First-principles data

Calculations on the gas-phase reaction Hf(CH3O)(MeCp)2(CH3) + Si(NH2)4 → Hf(MeCp)2(CH3)(NH2) + Si(NH2)3(OCH3) (second reactant: a molecular model of an amino group; surface modeled: silicon nitride) with transition-state theory with Eckart tunneling on PW6B95-D3(BJ)//ωB97X-D3(BJ) (remark: not checked against measurements) yield a log10 k at 100 °C (high-pressure limit, k in cm³ molecule⁻¹ s⁻¹) of -21.7, a log10 k at 200 °C (high-pressure limit, k in cm³ molecule⁻¹ s⁻¹) of -20.7, a log10 k at 300 °C (high-pressure limit, k in cm³ molecule⁻¹ s⁻¹) of -19.9 and a log10 k at 400 °C (high-pressure limit, k in cm³ molecule⁻¹ s⁻¹) of -19.4.